Simulation summary

Formula  Space group  Functional  Result  experimental value
Ba2GeO4  P21/m  r2SCAN shifted to the HSE06 gap  refractive index at 589 nm for light polarized along b 1.80; n (λ = 589 nm, E at 45° to a) 1.82; refractive index n for 589 nm light polarised at 25° to the c axis 1.85  Ba2GeO4 (orthorhombic, Pnma): refractive index 1.87 (at 589 nm, greatest principal value)
Sc₂SiSe  Cmcm, orthorhombic  r²SCAN  Drude plasma energy ħΩ_p 2.99 eV; square root of the mean-square Fermi velocity 3.85 ×10⁵ m/s; ρλ 21.7 ×10⁻¹⁶ Ω m²; smallest principal plasma frequency 2.02 eV; maximum plasma frequency 3.78 eV; product of bulk resistivity and mean free path (ρ_0λ) along the optimal axis 13.8 ×10⁻¹⁶ Ω m²  -